{"compound": "amorphous InGaZnO4 (cooled at 3 K/ps)", "system": "In atom (neighbours O at 2.01, 2.03, 2.05 and 2.14 Å; nearest metal Zn at 2.86 Å; 2.47 Å from the defect) at an O vacancy (charge +2; the missing O was bonded to 1 In, 1 Ga and 2 Zn; nearest metals Zn at 2.1 Å, Zn at 2.3 Å, In at 2.5 Å, Zn at 3.0 Å and Ga at 3.1 Å)", "method": "DFT (r2SCAN)", "remark": "such values missed their lab check, which had only other elements; a learned potential made the glass; includes a lasting rearrangement of the glass", "quadrupole coupling C_Q of ¹¹⁵In [MHz]": 266, "field-gradient asymmetry η": 0.53}